| crystal | space group | method | average distance between Na and its 6 nearest neighbours [Å] | average distance between Li and its 6 nearest neighbours [Å] |
|---|---|---|---|---|
| Rh$_3$LiNa$_2$O$_6$ | C2/m | PBE | 2.353 | 2.319 |